First-principles data

Formula; Space group; System; Method; Remark; Lowest value of q among the stable charge states [e]
h-boron nitride; P63/mmc, No. 194; Ni_{i} defect; r2SCAN+rVV10 with HSE06 band edges; "a lower state may be missing; a charge may not be stable"; -2
trigonal tellurium; P3121, No. 152; As_{i} defect; r2SCAN+rVV10 with HSE06 band edges; "a lower state may be missing; a further charge may be stable; this method missed its lab check"; -1
orthorhombic tantalum(V) nitride; Cmcm, No. 63; F_{i} defect; HSE06; "a lower state may be missing; this method missed its lab check"; -1
wurtzite AlN; P63mc; interstitial Ag; DD-RSH-CAM; "a lower state may be missing; this method missed its lab check"; -1
cubic dysprosium oxide; -; Cu_{i} defect; HSE06; "a lower state may be missing; the carriers may be the host's own; a further charge may be stable; this method missed its lab check"; -1
2H-tungsten diselenide; P63/mmc, No. 194; C_{W} defect; r2SCAN+rVV10 with HSE06 band edges; -; -2
α-Si3N4; P31c; Er on Si's site, on the 6c site with 4 N neighbours at a mean 1.74 Å; DD-RSH-CAM; this method missed its lab check; -1
C40 molybdenum disilicide; -; B_{i} defect; HSE06; "a lower state may be missing; a charge may not be stable; a further charge may be stable; this method missed its lab check"; -1
aluminum arsenide; -; Mn_{Al} defect; HSE06; this method missed its lab check; -1
bixbyite indium oxide; Ia-3, No. 206; B_{In} defect, Wyckoff position 24d, coordinated by 6 O at an average distance of 2.19 Å; DD-RSH-CAM; -; 0.00
antimonselite (antimony selenide); -; Ga_{Sb} defect, substitutional on Wyckoff letter c (multiplicity 4), selenium coordination number 5, mean neighbour distance 2.84 Å; r2SCAN+rVV10 with HSE06 band edges; "a further charge may be stable; a charge may not be stable; a lower state may be missing"; -2
cubic In4AsP3; P-43m, No. 215; Cr_{i} defect, ordered alloy; HSE06; "a lower state may be missing; a further charge may be stable; this method missed its lab check"; 0.00